DFT results

At the DFT (r2SCAN) level, wurtzite ZnO alloyed with Mg at 66.7% of the cation sites ((0001) film, equibiaxial strain +2%, one SQS realization (Mg$_{32}$Zn$_{16}$O$_{48}$), lowest unconstrained path found for polarization switching in 48 f.u.) (remark: not checked against measurements; its saddle is one of uniform reversal) shows a switching barrier of 40.0 meV per formula unit. According to r2SCAN+rVV10, H$_{2}$S on anatase TiO$_{2}$(101) with a fluorinated surface of 5.2 terminal F and 5.2 bridging F per nm² (undissociated, 0.86 molecules/nm²) (remark: not checked against measurements; the gap nearly closes, so it's sensitive to the cell and method) has an adsorption energy (negative if bound) of -0.24 eV. According to PBEsol on HSE06 geometries, a substitutional manganese impurity at the silicon site ($\mathrm{Mn_{Si}}$) in 4H-SiC (4H, charge state 0, S = 3/2, hexagonal Si site, approximately C_3v symmetry) (remark: may be spin-contaminated) has a net spin on all the C atoms of 0.00 electrons, a net spin on all the Mn atoms of 2.75 electrons and a net spin on all the Si atoms of 0.26 electrons. At the r2SCAN with semicore states level, a Zn atom (bonded to 4 O at 1.91 to 2.07 Å) in low-density a-InGaZnO$_{4}$ (ρ = 5.24 g/cm³) (quenched, defect-free, sample ID 6) (remark: such values missed their lab check; a learned potential made the glass) shows a quadrupole coupling C_Q of ⁶⁷Zn of 36.0 MHz. At the ωB97M-V/SMD//B3LYP-D4 level, the first transition state in the aqueous cleavage of the Si-Si bond of Si(SiH3)(OH)F-SiH3 (a cluster model of silicon) by HF2⁻ (3 further explicit waters, etchant at 1 mol/L, associative path; at this point: Si-F forms and H transfer) shows a Si-Si Wiberg bond order (bond to the leaving group) of 0.93, an intrinsic atomic orbital charge on the central Si of 1.14 e, an intrinsic atomic orbital charge on the leaving Si of 0.32 e and a Si-F Wiberg bond order (forming bond) of 0.17. At the r2SCAN with HSE06 band edges level, Pt on Ta's site in B-Ta2O5 (space group C2/c) (remark: a further charge may be stable) shows a lowest stable charge of -3 e. According to DFT (r2SCAN), AlRu (space group Pm-3m, #221) (one-dimensional strain normal to (100), laterally clamped) (remark: run without spin, though a magnetic state lies lower at the highest stress) has a volume change (at 1.2% tensile strain) of 1.2 %, a volume change (at 3% tensile strain) of 3.0 %, a volume change (at 6% tensile strain) of 6.0 %, a volume change (at 9% tensile strain) of 9.0 %, a volume change (at 12% tensile strain) of 12.0 % and a volume change (at 15% tensile strain) of 15.0 %. At the DFT (LDA) level, a bilayer of MoSSe (S-Mo-Se from the bottom) on MoSe2 sliding from AbA BcB to AbA CaC stacking (stacking sequence read from the bottom up, capital letters denote anions, lattice-matched by strain) (remark: not checked against measurements) shows a peak interlayer shear stress (out of AbA BcB stacking) of 778 MPa. According to scalar-relativistic r2SCAN, a pair of neutral Br and Bi atoms in vacuum (energetically most favorable electronic state identified) has a highest occupied orbital energy (0.8 Å apart) of -3.23 eV, a highest occupied orbital energy (0.9 Å apart) of -3.18 eV, a highest occupied orbital energy (1 Å apart) of -3.27 eV, a highest occupied orbital energy (1.1 Å apart) of -3.42 eV, a highest occupied orbital energy (1.2 Å apart) of -3.56 eV and a highest occupied orbital energy (1.3 Å apart) of -3.68 eV. At the harmonic transition-state theory on RPBE//rev-vdW-DF2 level, the reaction Ru(CH3C(O)CHC(CH2)O)(acac)(CO)2* → Ru(acac)(CO)2* + CH3C(O)CHC(CH2)O* on Ru(10-11) (acac: acetylacetonate) (remark: close to its periodic image, so may depend on the cell's size) shows a log10 of the forward rate constant in s⁻¹ (200 °C) of 0.0, a log10 of the forward rate constant in s⁻¹ (300 °C) of 2.0, a log10 of the forward rate constant in s⁻¹ (400 °C) of 3.4 and a log10 of the backward rate constant in s⁻¹ (300 °C, per site at unit coverages) of -4.0. At the CCSD(T)//ωB97X-D3(BJ) level, the addition reaction MoO$_{2}$I$_{2}$ + CH$_{3}$OH → MoO(CH$_{3}$O)(OH)I$_{2}$ in the gas phase (remark: not checked against measurements) shows a reaction enthalpy at 298 K of -19.4 kJ/mol. According to r2SCAN on r2SCAN+rVV10 geometries, an O atom (in C3H7O2; bonded to C, and to Si of the surface) of reacted EtCOOH (turned into C3H7O2 (with H from the slab, on Si)) on Si$_{0.5}$Ge$_{0.5}$(100)-(2×1) slab whose dimer atoms each carry one H (coverage 0.82 × 10¹⁴ cm⁻²) (remark: one random arrangement of the alloy; other products may be lower) has a Bader charge of O (ground state) of -1.40 e, a Bader charge of O (with the core hole, counting its charge) of -0.82 e and an adsorbate's gain of Bader electrons with the core hole (which overstates the charge transfer) of 0.21. At the ωB97X-D3(BJ) level, gaseous HfCp2(OMe)2⁺ (doublet, cation of: bis(cyclopentadienyl)dimethoxohafnium) shows a Hirshfeld charge on the Hf atom of 0.65 e, a least positive Hirshfeld charge on one cyclopentadienyl ligand of 0.18 e, a most positive Hirshfeld charge on one cyclopentadienyl ligand of 0.46 e, a Hirshfeld charge on each methoxo ligand of -0.14 e, a Hirshfeld spin population on the Hf atom of 0.01 and a lowest Hirshfeld spin population on one cyclopentadienyl ligand of 0.17. According to HSE06 on r2SCAN geometries, an O atom (bonded to 3 Ga at 1.84 to 1.95 Å) in amorphous oxide with a metal composition of In:Ga:Zn = 2:3:1 (quenched, defect-free, sample ID 2) (remark: such values missed their lab check; a learned potential made the glass) has a quadrupole coupling C_Q of ¹⁷O of 6.28 MHz. According to DFT (r2SCAN), an O atom (bonded to 2 In and 1 Ga; 3.32 Å from the defect) at interstitial H (charge -1; as a hydroxyl; nearest metals Ga at 2.4 Å, In at 2.4 Å, Ga at 2.6 Å, Ga at 2.7 Å and Ga at 3.3 Å) in amorphous oxide with a metal composition of In:Ga:Zn = 1:4:1 (remark: such values missed their lab check; a learned potential made the glass; metals trap two of the electrons, and in HSE06 such forms are almost never as stable as charge +1; includes a lasting rearrangement of the glass) has a quadrupole coupling C_Q of ¹⁷O of 5.30 MHz and a field-gradient asymmetry η of 0.58. At the ωB97M-V/SMD//B3LYP-D4 level, the wet-etch step in which aqueous OH⁻ breaks the Sc-O bond of the Sc$_{2}$O$_{3}$ cluster model Sc(OH)$_{2}$(H$_{2}$O)-OSc(OH)$_{2}$(H$_{2}$O) (explicit solvation by 3 extra waters, 1 molar etchant, hydrolytic mechanism) (remark: this method missed its lab check; the change with temperature is unreliable; the metal has fewer neighbors than in many solids, so may react far more easily than its film; the metal may hold too few waters; ωB97M-V's barriers on metals are below measured ones; forms with a further bridge, which can be much lower, were left out) shows a Gibbs energy barrier at 80 °C (largest rise from the reactants or any minimum reached first) of 56.3 kJ/mol and a log10 of the Eyring rate per bond in s⁻¹ (80 °C, 1 mol/L of etchant) of 4.5.